DFT results

compound & symmetry & case & method & remark & result \\
\hline
N1 O1 Sb1 & No. 9 & biaxial ε∥ = +1%, (001) plane & DFT-PBEsol & - & wavenumber of the lowest-lying optical phonon at the Brillouin zone centre (negative if imaginary) 126.9 1/cm; ε∞ (isotropic average) 4.351; directionally averaged long-wavelength refractive index 2.086 \\
Ag2 Zn1 & No. 139 & biaxial ε∥ = +2.4%, (100) plane & MACE-MPA-0 (machine-learned potential) & doubtful: it relaxed to a cell whose proportions differ from the given one's by over 8% & wavenumber of the lowest-lying optical phonon at the Brillouin zone centre (negative if imaginary) 73.07 1/cm \\
Ag1 In1 Sn2 & No. 123 & [100]–[001] shear strain: +2.25% & DFT-HSE06 & - & wavenumber of the lowest-lying optical phonon at the Brillouin zone centre (negative if imaginary) 30.94 1/cm \\
Au1 Cu1 In2 O4 & No. 187 & pressure: 4 GPa & PET-OMat-S (machine-learned potential) & - & wavenumber of the lowest-lying optical phonon at the Brillouin zone centre (negative if imaginary) 29.70 1/cm \\